Simulation summary

1. Zr<sub>2</sub>MoGe<sub>6</sub> (space group C222): WC electronic density of states near the Fermi level (within about 0.2 eV) 0.290 states/eV per atom
2. Sr2MnWO6 (space group P21/c): PBEsol (remark: not the ground state) total magnetic moment per atom 0.50 μ_B/atom
3. Ru6Cd5P (space group Immm): MACE-MPA-0 (machine-learned potential) mean atomic volume 16.6 Å³/atom
4. AgCuZnSiSe<sub>4</sub> (space group I-4): r2SCAN conduction-band effective mass 0.12 m_e
5. quaternary Heusler CrFeCoGe: PBEsol second-order elastic constant C<sub>12</sub> 227.8 GPa, second-order elastic constant C<sub>44</sub> 138.5 GPa, largest atomic spin magnetic moment 1.693 μ_B, magnetocrystalline anisotropy K per atom (K > 0 for an easy axis) 0.000 meV/atom, volumetric magnetocrystalline anisotropy K<sub>mc</sub> (positive for easy axis, negative for easy plane) 0.000 MJ/m³, atomic orbital magnetic moment (most magnetic element) -0.008 μ_B
6. Ti<sub>2</sub>PtNiCu<sub>2</sub>Al<sub>2</sub> (space group P-4m2): HSE06 ΔH<sub>f</sub> -0.66 eV atom⁻¹
7. Ca<sub>4</sub>MgTe<sub>4</sub>S (space group Immm): PET-MAD-S 1.6 (machine-learned potential) ΔH<sub>f</sub> -1.82 eV atom⁻¹
8. Mg<sub>3</sub>Be<sub>2</sub>Se<sub>2</sub>Te<sub>3</sub> (space group Imm2): r2SCAN B<sub>0</sub> 50 GPa
9. SrRuO3 (space group I4/mcm), +2.4% biaxial strain in the (100) plane: r2SCAN (remark: doubtful) strain energy E<sub>s</sub> 12.38 meV/atom
10. V<sub>2</sub>WO<sub>8</sub> (space group Cmm2), +0.5% biaxial strain parallel to (001): PBEsol hole effective mass m<sub>h</sub>* harmonically averaged over directions 1.884 m_e, strain energy E<sub>s</sub> 0.696 meV/atom, mean in-plane stress σ<sub>∥</sub> (positive = tensile) 2.020 GPa
11. Sr<sub>2</sub>MgHg<sub>3</sub> (space group Cm): PBEsol mean atomic volume 27.6 Å³/atom
12. RbCuF<sub>6</sub> (space group R-3): PET-MAD-S 1.6 (machine-learned potential) ΔH<sub>f</sub> -1.65 eV atom⁻¹